- ordered Mg₀.₅Zn₀.₅SnP₂O₈ [C2/m]: r²SCAN ρ 4.274 g/cm3, average nearest-neighbor distance ⟨d_NN⟩ 1.602 Å, cell length a 15.11 Å, cell length b 5.275 Å, unit-cell parameter c 7.913 Å, interaxial angle β in the conventional cell 119.4 °
- Ac4O4BrCl3 [I4mm]: r²SCAN ρ 7.264 g/cm3, average nearest-neighbor distance ⟨d_NN⟩ 2.755 Å, cell length a 6.041 Å, unit-cell parameter c 14.51 Å, mean separation ⟨d⟩ between bromine and its 18 closest neighbors 3.660 Å, mean separation ⟨d⟩ between chlorine and its 18 closest neighbors 3.643 Å
- ordered V₂Se₀.₂₅S₀.₇₅ [I4mm]: r²SCAN+D3(BJ) ρ 5.611 g/cm3, average nearest-neighbor distance ⟨d_NN⟩ 2.417 Å, cell length a 4.351 Å, unit-cell parameter c 18.21 Å, mean separation ⟨d⟩ between selenium and its 5 closest neighbors 2.527 Å, mean separation ⟨d⟩ between sulfur and its 5 closest neighbors 2.386 Å
- Mn-Ni-Al compound MnNi₅Al₂ [I4/mmm]: GGA-PBEsol ρ 7.400 g/cm3, average nearest-neighbor distance ⟨d_NN⟩ 2.452 Å, mean separation ⟨d⟩ between aluminum and its 12 closest neighbors 2.517 Å
- Mo4Mn5CrFe2 [C2/m]: r²SCAN ρ 9.389 g/cm3, average nearest-neighbor distance ⟨d_NN⟩ 2.454 Å, cell length a 8.017 Å, cell length b 4.651 Å, unit-cell parameter c 8.264 Å, interaxial angle β in the conventional cell 109.3 °
- SrCaCo₄Ga₃B [C2]: r²SCAN ρ 5.880 g/cm3, average nearest-neighbor distance ⟨d_NN⟩ 2.278 Å, cell length a 5.740 Å, cell length b 9.651 Å, unit-cell parameter c 6.514 Å, interaxial angle β in the conventional cell 114.1 °
- hafnium antimonide HfSb₃ [Cmcm]: r²SCAN ρ 9.132 g/cm3, average nearest-neighbor distance ⟨d_NN⟩ 2.904 Å, cell length a 3.960 Å, cell length b 10.45 Å, unit-cell parameter c 9.558 Å, mean separation ⟨d⟩ between antimony and its 3 closest neighbors 2.981 Å
- chromium tungsten boride Cr₃WB₄ [Pc]: r²SCAN ρ 9.009 g/cm3, average nearest-neighbor distance ⟨d_NN⟩ 1.990 Å, cell length a 4.200 Å, cell length b 4.200 Å, unit-cell parameter c 8.278 Å, interaxial angle β in the conventional cell 104.7 °